## hexagonal Na3P(0001) surface, 17.7 Å thick film
MACE-MPA-0 (machine-learned potential) results
surface energy γ: 0.3 J m⁻²

## wurtzite GaAs(10-10) surface, 10.3 Å thick film
CHGNet 0.3.0 (machine-learned potential) results
surface energy γ: 0.2 J m⁻²
experiment: GaAs (zinc-blende, F-43m): surface energy 0.86 J/m² ((110) face)

## ScInGa2O6(10-10) surface (space group No. 164), 8.6 Å thick film
PBE results
remark: doubtful: it includes the strain energy of another functional's geometry
surface energy γ: 0.8 J m⁻²

## fcc Ag(111) surface, 7.2 Å thick film
PET-MAD-S 1.6 (machine-learned potential) results
surface energy γ: 0.9 J m⁻²
experiment: Ag (Fm-3m): mean surface energy 1.12 J/m² (at the melting point)

## TaNbFe4Al2(11-20) surface (space group No. 166), 8.4 Å thick film
PBEsol results
remark: doubtful: it includes the strain energy of another functional's geometry
surface energy γ: 3.0 J m⁻²

## MnP-type PtGe (space group Pnma), (010) surface, 7.4 Å film
PBE results
remark: doubtful: it includes the strain energy of another functional's geometry
surface energy γ: 1.2 J m⁻²

## omega-phase Ti(0001) surface, 12.1 Å thick film
PBE results
remark: doubtful: it includes the strain energy of another functional's geometry
surface energy γ: 1.8 J m⁻²
experiment: Ti (P63/mmc): mean surface energy 1.7 J/m²

## Co2NiAl(100) surface (space group No. 139), 3.5 Å thick film
PBEsol results
surface energy γ: 2.4 J m⁻²

## Hg5Se2Te3 (space group Imm2), (100) surface, 9.2 Å film
revPBE+D3 results
remark: doubtful: it includes the strain energy of another functional's geometry
surface energy γ: 0.3 J m⁻²

## Mn2Sb(100) surface (space group No. 129), 9.7 Å thick film
MACE-MPA-0 (machine-learned potential) results
remark: not the ground state
surface energy γ: 1.0 J m⁻²

## ilmenite NiTiO3(0001) surface, 9.0 Å thick film
PBEsol results
surface energy γ: 1.3 J m⁻²

## W2MoN3 (space group Cm), (010) surface, 7.2 Å film
r2SCAN+D3(BJ)-ATM results
remark: doubtful: it includes the strain energy of another functional's geometry
surface energy γ: 2.3 J m⁻²

## YAgTe2(100) surface (space group No. 113), 6.9 Å thick film
r2SCAN results
remark: doubtful: it includes the strain energy of another functional's geometry
surface energy γ: 0.4 J m⁻²

## TiSiGe(110) surface (space group No. 22), 4.2 Å thick film
PBEsol results
surface energy γ: 1.9 J m⁻²

## ZrSiC2(11-20) surface (space group No. 160), 4.9 Å thick film
SevenNet-0 (machine-learned potential) results
surface energy γ: 1.8 J m⁻²

## ScInN2(001) surface (space group No. 141), 9.1 Å thick film
PET-MAD-S 1.6 (machine-learned potential) results
surface energy γ: 1.2 J m⁻²

## WGeSi(110) surface (space group No. 107), 7.0 Å thick film
revPBE results
remark: doubtful: it includes the strain energy of another functional's geometry
surface energy γ: 1.8 J m⁻²

## wurtzite InN (space group P63mc), (11-20) surface, 9.0 Å film
PBE results
surface energy γ: 1.3 J m⁻²

## CaZn2As2(11-20) surface (space group No. 164), 6.3 Å thick film
PET-MAD-S 1.6 (machine-learned potential) results
surface energy γ: 0.8 J m⁻²

## FeCoNi (space group Imm2), (010) surface, 7.0 Å film
EAM (force field) results
surface energy γ: 1.8 J m⁻²

## HfSiSe(100) surface (space group No. 129), 9.0 Å thick film
revTPSS results
remark: doubtful: it includes the strain energy of another functional's geometry
surface energy γ: 1.8 J m⁻²

## LiAg3(100) surface (space group No. 139), 7.9 Å thick film
PBE+D4 results
remark: doubtful: it includes the strain energy of another functional's geometry
surface energy γ: 1.2 J m⁻²

## L10 TiGa(110) surface, 9.8 Å thick film
SCAN results
remark: doubtful: it includes the strain energy of another functional's geometry
surface energy γ: 1.7 J m⁻²

## LaCu2InO4(010) surface (space group No. 12), 7.3 Å thick film
r2SCAN results
surface energy γ: 0.7 J m⁻²

## LT-TiPtGe(110) surface, 8.4 Å thick film
PBE results
remark: doubtful: it includes the strain energy of another functional's geometry
surface energy γ: 1.9 J m⁻²

## BiSI(010) surface (space group No. 62), 8.3 Å thick film
PET-OMat-S+D3(BJ) (machine-learned potential) results
surface energy γ: 0.4 J m⁻²

## PbHCl(11-20) surface (space group No. 194), 3.9 Å thick film
PBEsol results
surface energy γ: 0.2 J m⁻²

## zinc-blende InSb(110) surface, 6.9 Å thick film
revPBE results
remark: doubtful: it includes the strain energy of another functional's geometry
surface energy γ: 0.3 J m⁻²

## MgCdTe2(11-20) surface (space group No. 160), 4.6 Å thick film
LAK results
remark: doubtful: it includes the strain energy of another functional's geometry
surface energy γ: 0.3 J m⁻²

## Li4Ag2PbBi(11-20) surface (space group No. 160), 7.1 Å thick film
PBEsol results
surface energy γ: 0.7 J m⁻²

## TiNbGe2(010) surface (space group No. 65), 4.7 Å thick film
RPBE results
remark: doubtful: it includes the strain energy of another functional's geometry
surface energy γ: 0.8 J m⁻²

## HfTi2N3(001) surface (space group No. 71), 18.3 Å thick film
PBE results
remark: doubtful: it includes the strain energy of another functional's geometry
surface energy γ: 2.7 J m⁻²